DFT-PBEsol predicts that the S adatom on the (111) surface of platinum (Pt) [Fm-3m] (unreconstructed, with the A step (close-packed, with a square microfacet), on the vicinal (557) surface with terraces 13.6 Å wide, one S per 8.3 Å of step, with S at the step, in an fcc hollow, bonded to 2 Pt of the step's foot and 1 Pt of the terrace) (remark: not checked against measurements; on a coarse k-mesh; may be a saddle) has an energy above the most favorable binding site at the step of 0.44 eV.
DFT-PBEsol predicts that the S adatom on the (111) surface of nickel (Ni) [Fm-3m] (hcp-hollow adsorption of S at a close-packed step (type B, triangular microfacet), binding to 1 Ni in the edge row and 2 in the terrace, S–S spacing 7.3 Å along the step, unreconstructed vicinal (332) with 11.3 Å terraces) (remark: not checked against measurements; on a coarse k-mesh; may be a saddle) has an energy above the most favorable binding site at the step of 0.49 eV.
DFT-PBEsol predicts that the Cl adatom on the (111) surface of copper (Cu) [Fm-3m] (unreconstructed, with the B step (close-packed, with a triangular microfacet), on the vicinal (332) surface with terraces 11.7 Å wide, one Cl per 7.6 Å of step, with Cl at the step, bonded to 1 Cu of the step's edge and 1 Cu of the terrace) (remark: not checked against measurements; on a coarse k-mesh; may be a saddle) has an energy above the most favorable binding site at the step of 0.39 eV.
DFT-PBEsol gives the C adatom on the (0001) surface of elemental ruthenium (Ru) [P6_3/mmc] (unreconstructed, with the A step (close-packed, with a square microfacet), on the vicinal (01-19) surface with terraces 10.5 Å wide on average, between A and B steps in turn, one C per 8.1 Å of step, with C at the step, in an fcc hollow, bonded to 2 Ru of the terrace and 1 Ru of the step's edge) (remark: not checked against measurements; on a coarse k-mesh; may be a saddle) an energy above the most favorable binding site at the step of 1.18 eV.